crystal; space group; case; functional; remark; result
(1 0 1) BaSi2-type Ge₂Sr surface; -; Ge termination above 3 Ge; r2SCAN; -; isotropic part of the surface stress tensor (positive for tension) 0.2 N/m
h-BN; P63/mmc; N on B's site next to interstitial H; HSE06; -; "association energy for E_F = E_v + E_g/2 (positive if bound) 1.68 eV; association energy for neutral pair from neutral constituents (positive if bound) 2.52 eV"
Mg(NO3)2·2H2O; P21/c; (001) surface, ending in O over half a plane of O and N; r2SCAN+rVV10; -; specific surface energy 0.43 J/m^2
Ir₃Si₅; P2₁/c, no. 14; C_Si, 4e position (0.45, 0.22, 0.31), grown under conditions most conducive to this defect; r2SCAN with HSE06 band edges; further charges may be stable; ΔH_f (E_F = E_VBM + E_g/2) 3.50 eV
Cs3SbS3; P213; (210) surface, ending in Cs over 2 S; r2SCAN+rVV10; -; work function φ 2.68 eV
C₃N₆Y₂; R3̄c, no. 167; P_N; HSE06; further charges may be stable; "transition level ε(4+/2+) measured from the VBM 0.46 eV; transition level ε(4+/2+) measured down from the CBM 4.77 eV; transition level ε(2+/0) measured from the VBM 1.32 eV; transition level ε(2+/0) measured down from the CBM 3.90 eV; transition level ε(0/2-) measured from the VBM 4.66 eV; transition level ε(0/2-) measured down from the CBM 0.57 eV"
(0 0 1) BiGaNi₂Zr₂ surface; I4̄2d, no. 122; Zr termination above GaBi, from the bulk band edges; HSE06; -; ionization energy 4.36 eV
(0 0 1) Cu₅S₇Sn₂ surface; C2, no. 5; half a plane of Cu termination above S; r2SCAN; -; work function φ 5.63 eV
(1 0 1) AsMgNa surface; P4/nmm, no. 129; Na termination above Mg; r2SCAN; -; theoretical surface gap 1.58 eV
ordered Hf₀.₅Zr₀.₅O₂; Pc, no. 7; Sr_Hf, chemically ordered alloy; PBE0; -; transition level ε(0/2-) measured from the VBM 1.57 eV
MgO; Fm3̄m, no. 225; Co hopping between interstitial positions, rock-salt, 1+ charge state, unpaired electrons: 2; HSE06; -; migration energy (E_m) for three-dimensional transport 0.28 eV
YTi₀.₅Al₀.₅O₃; Pnma, no. 62; randomly substituted solid solution; r2SCAN+U; -; "average Ti–O bond length 2.03 Å; average Al–O bond length 1.93 Å"
ordered Cd₀.₇₅Zn₀.₂₅Se; P4̄3m, no. 215; In_Cd, in the growth regime where the defect forms most readily; r2SCAN+rVV10 with HSE06 band edges; -; "formation energy E_f of the defect with charge +1 for a Fermi level at the top of the valence band -1.24 eV; formation energy E_f of the defect with charge 0 for a Fermi level at the top of the valence band 0.44 eV"
ordered ZnTe₀.₂₅Se₀.₇₅; P4̄3m, no. 215; -; r2SCAN+rVV10; -; "energy above hull (E_hull) 20 meV atom⁻¹; cohesive energy E_c 2.90 eV per atom; mass per unit volume 5.46 g/cm³; E_form (SOC) -0.732 eV per atom"
α-Ga₄GeO₈; -; neutral v_O, 4i site at (0.11, 0, 0.7), O-rich conditions; r2SCAN; -; E_form 4.17 eV
4H-CSi; P6₃mc, no. 186; Mg_Si-Be_Si pair; HSE06; -; "association energy for p-type limit, E_F = E_v (positive if bound) 0.45 eV; association energy for E_F = E_v + E_g/2 (positive if bound) -0.79 eV; association energy for neutral pair from neutral constituents (positive if bound) 0.77 eV"